In2 Mg2 Pd1 (No. 107) by r2SCAN+rVV10 -> density 6.42 g/cm^3, energy of cohesion 3.01 eV per atom, DOS at the Fermi level 0.354 per eV per atom
Si2P4O3F2 (C2) by r2SCAN+rVV10 -> ΔH$_{f}$ -1.98 eV per atom
Co1 Si2 Y1 (No. 63) by r2SCAN meta-GGA -> spectral bandwidth of optical hyperbolicity 0.00 eV, C* 1, lightness index L* 69, a* 1, color coordinate b* -1, minimum principal-axis plasma energy ħω_p,min 2.81 eV
B1 Br1 H4 Li2 (No. 33) by r2SCAN meta-GGA -> magnetic moment 0.00 μB/atom
Na1 Nd1 S2 (No. 166) by r2SCAN meta-GGA -> κ$_{L}$ along the highest-κ direction at room temperature (r2SCAN, BTE) 4.15 W/m·K, MFP below which phonons contribute 50% of κ$_{lat}$ at room temperature (r²SCAN, BTE) 19.3 nm, mean κ$_{lat}$ at room temperature with no phonon–isotope scattering (r2SCAN phonon BTE) 3.41 W/m·K, r2SCAN BTE 4ph share of heat-carrying phonon scattering at room temperature 11 %
Zr2PS2 (P-3m1) by rev-vdW-DF2 -> atomic volume 21.1 Å^3/atom
GaTeI (Pmn21) by r2SCAN+rVV10 -> computed Kane parameter E$_{p}$ for the transition across the lowest direct bandgap 2.26 eV
Y2Po3O9 (C2) by r2SCAN meta-GGA -> computed bandgap energy 2.50 eV